Computed values

* the reaction MoO(NH3)Cl4* → MoO(HCl)(NH2)Cl3* on Mo/N-terminated β-Mo2N(001): optB88-vdW//rev-vdW-DF2 (remark: the same calculation in rev-vdW-DF2 missed its lab check) forward barrier E_a,fwd, referenced to the adsorbed reactant 1.86 eV
* the reaction SiH3* → SiH2* + H* on Ru(10-11): RPBE//rev-vdW-DF2 forward barrier E_a,fwd, referenced to the adsorbed reactant 0.06 eV
* the reaction HCO* → CO* + H* on Si-terminated hexagonal MoSi2(10-11): RPBE//rev-vdW-DF2 (remark: the saddle has no imaginary mode on a rigid slab; a much lower path may exist; the saddle is mainly another motion than the bond's breaking) forward barrier E_a,fwd, referenced to the adsorbed reactant 0.93 eV
* MoI2* → MoI* + I* on Mo(321): rev-vdW-DF2 (remark: this method missed its lab check; DFT didn't follow the whole path) forward barrier E_a,fwd, referenced to the adsorbed reactant 0.23 eV
* dissociation step *Al(CH3)Cl2 → *AlCl2 + *CH3 on the (110) facet of RhAl terminated by both Al and Rh: RPBE//rev-vdW-DF2 forward barrier E_a,fwd, referenced to the adsorbed reactant 0.26 eV, transition-state energy referenced to the vapour-phase reactant -0.50 eV
* dissociation of adsorbed SiH3OC(CH3)(CHC(CH3)(O)) into adsorbed SiH2OC(CH3)(CHC(CH3)(O)) and an adsorbed H atom on the (0001) surface of Co: RPBE//rev-vdW-DF2 (remark: a lower, chelated state may have been missed; the path may rise further; it probably has a faster way to split; only an estimate, as no saddle converged; further bonds break past the saddle; the reactant is unbound in this method, so this means little) forward barrier E_a,fwd, referenced to the adsorbed reactant 0.18 eV
* CH3CCHCCH3(a) → CH3CCHCCH2(a) + H(a) on the Al-terminated (100) face of RuAl: optB88-vdW//rev-vdW-DF2 (remark: the same calculation in rev-vdW-DF2 missed its lab check) forward barrier E_a,fwd, referenced to the adsorbed reactant 1.24 eV
* the reaction SiFI2* → SiFI* + I* on Ni/Si-terminated NiSi(111): optB88-vdW//rev-vdW-DF2 (remark: the same calculation in rev-vdW-DF2 missed its lab check) forward barrier E_a,fwd, referenced to the adsorbed reactant 0.08 eV
* bond-breaking step that turns adsorbed SiH2Cl2 into adsorbed SiHCl2 plus hydrogen adatom on Si/Ti-terminated Ti5Si3(0001): r2SCAN+rVV10//rev-vdW-DF2 (remark: the same calculation in rev-vdW-DF2 missed its lab check; run without spin, with rev-vdW-DF2's change with spin added; the program warned about an electronic state; the saddle has no imaginary mode on a rigid slab; it probably has a faster way to split) forward barrier E_a,fwd, referenced to the adsorbed reactant 0.44 eV
* SiHCl(a) → SiCl(a) + H(a) on the Si-terminated (110) face of Mo3Si: rev-vdW-DF2 (remark: this method missed its lab check; the top lies below the separated reactants or products) forward barrier E_a,fwd, referenced to the adsorbed reactant 0.17 eV
* COH* → OH* + C* on Al/Ir-terminated IrAl(110): rev-vdW-DF2 (remark: this method missed its lab check) forward barrier E_a,fwd, referenced to the adsorbed reactant 0.99 eV
* CH3CHO* → CH3CO* + H* on Cu(111): optB88-vdW//rev-vdW-DF2 (remark: the same calculation in rev-vdW-DF2 missed its lab check) forward barrier E_a,fwd, referenced to the adsorbed reactant 0.88 eV, transition-state energy referenced to the vapour-phase reactant 0.47 eV
* decomposition of adsorbed CH2NH2 to adsorbed CHNH2 and adsorbed H on silicon-terminated TiSi(210) (indexed with b < c < a): rev-vdW-DF2 (remark: this method missed its lab check) forward barrier E_a,fwd, referenced to the adsorbed reactant 0.80 eV
* reaction Ni(CH3N(CH3)CHCH(CH3)O)(dmap)* → Ni(dmap)* + CH3N(CH3)CHCH(CH3)O* on Si-terminated NiSi2(111), dmap: 1-dimethylamino-2-propoxide: RPBE//rev-vdW-DF2 (remark: an earlier saddle may be higher; the top lies below the separated reactants or products) forward barrier E_a,fwd, referenced to the adsorbed reactant -0.25 eV
* cyclo[CH(SiCl)CHCHCHCH]* → cyclo[CH(Si)CHCHCHCH]* + Cl* on Co/Si-terminated CoSi(100): optB88-vdW//rev-vdW-DF2 (remark: the same calculation in rev-vdW-DF2 missed its lab check; the saddle has no imaginary mode on a rigid slab; the saddle is mainly another motion than the bond's breaking) forward barrier E_a,fwd, referenced to the adsorbed reactant 0.47 eV
* bond-breaking step that turns adsorbed ScI2 into adsorbed ScI plus iodine adatom on Al/Sc-terminated Al3Sc(111): rev-vdW-DF2 (remark: this method missed its lab check) forward barrier E_a,fwd, referenced to the adsorbed reactant 0.81 eV
* PO* + * → O* + P* on Ir(211), with * a surface site: optB88-vdW//rev-vdW-DF2 (remark: the same calculation in rev-vdW-DF2 missed its lab check) forward barrier E_a,fwd, referenced to the adsorbed reactant 0.73 eV
* H2* -> 2 H* on Si-terminated CoSi2(111): rev-vdW-DF2 (remark: this method missed its lab check; the saddle is mainly another motion than the bond's breaking) forward barrier E_a,fwd, referenced to the adsorbed reactant 0.56 eV, transition-state energy referenced to the vapour-phase reactant 0.51 eV
* Rh(CH2CHCH2)3* → Rh(CH2CHCH2)2(CH2CHCH)* + H* on Rh(111): r2SCAN+rVV10//rev-vdW-DF2 (remark: the same calculation in rev-vdW-DF2 missed its lab check; it probably has a faster way to split; the slab's lower magnetic state isn't used) forward barrier E_a,fwd, referenced to the adsorbed reactant 0.59 eV, transition-state energy referenced to the vapour-phase reactant -1.03 eV
* bond-breaking step that turns adsorbed CH2OH into adsorbed HCHO plus hydrogen adatom on Al/Co-terminated CoAl(110): r2SCAN+rVV10//rev-vdW-DF2 (remark: the same calculation in rev-vdW-DF2 missed its lab check; the slab's lower magnetic state isn't used) forward barrier E_a,fwd, referenced to the adsorbed reactant 0.75 eV
* AlBrI3(a) → AlBrI2(a) + I(a) on the Al-terminated (110) face of Al3Ti: r2SCAN+rVV10//rev-vdW-DF2 (remark: the same calculation in rev-vdW-DF2 missed its lab check) forward barrier E_a,fwd, referenced to the adsorbed reactant 0.81 eV
* reaction Ta((CH3)3CN)(N(CH3)2)3(NH2)* → Ta((CH3)3CN)(N(CH3)2)3(NH)* + H* on N-terminated ε-TaN(10-11): optB88-vdW//rev-vdW-DF2 (remark: the same calculation in rev-vdW-DF2 missed its lab check) forward barrier E_a,fwd, referenced to the adsorbed reactant 0.79 eV
* bond-breaking step that turns adsorbed Ti(NH)F2 into adsorbed Ti(NH)F plus fluorine adatom on N/Ti-terminated TiN(100): r2SCAN+rVV10//rev-vdW-DF2 (remark: the same calculation in rev-vdW-DF2 missed its lab check) forward barrier E_a,fwd, referenced to the adsorbed reactant 1.86 eV
* CHOH* → HCO* + H* on Pt(111): rev-vdW-DF2 (remark: this method missed its lab check) forward barrier E_a,fwd, referenced to the adsorbed reactant 0.29 eV